Simulation summary

At the BEEF-vdW against the same structure level, LiTlO2 (I41/amd) (compare: structure) shows a BEEF-vdW excess energy over the more stable structure reported for the trial of 57 meV/atom.